Simulation summary

Within HISS, C in place of O with additional H near the interface of amorphous SiO2 atop amorphous InGaZnO4 in model 2 (within non-crystalline InGaZnO4, 6.6 Å from interface no. 1) (remark: one site in one model; one charge is only metastable; the glass itself may hold the carrier; the passivant doesn't stay bonded at the defect; a nearby site is lower; a lower state of another sort isn't counted; includes a wider rearrangement of the stack; an unsure charge correction; its depth differs with its charge; the same calculation in HSE06 missed its lab check) is found to have a transition level above valence band of amorphous InGaZnO4 (+7/+5) of 3.75 eV.